Simulation summary

compound	system	method	principal component of A(¹⁴N) with the smallest absolute value [MHz]	principal component of A(¹⁴N) with the second-largest magnitude [MHz]	¹⁴N HFC tensor principal value of greatest magnitude [MHz]	core contribution to A_iso(¹⁴N) [MHz]
AlN	osmium on the aluminum site, charge +2, spin 1/2, about Cs symmetry, nucleus: N with 3 Al at 1.95 to 1.96 Å and 1 Os at 2.01 Å, 2.01 Å from the atom with the most spin	DFT-HSE06	-3.31	-4.55	7.02	-2.48